Computed values

[SevenNet-0 (machine-learned potential)] tetragonal Sr2CaAl (P4mm, tetragonal) (remark: doubtful: it relaxed to a cell whose proportions differ from the given one's by over 8%): lowest zone-center optical phonon frequency (negative if imaginary) = 44.60 1/cm
[SevenNet-0 (machine-learned potential)] tetragonal Nb8Hf (I4/mmm, tetragonal): elastic constant C11 = 188.8 GPa, elastic constant C12 = 141.3 GPa, elastic constant C13 = 144.0 GPa, elastic constant C33 = 196.8 GPa, elastic constant C44 = -1.80 GPa
[PET-OMat-S (machine-learned potential)] orthorhombic Sc2Ni2Ge (Immm, orthorhombic): volume = 15.9 A^3/atom
[PET-OMat-S (machine-learned potential)] TiGe (P-6m2), on the lattice of SnGe (remark: without LO-TO splitting): ω_max(Γ) = 276 1/cm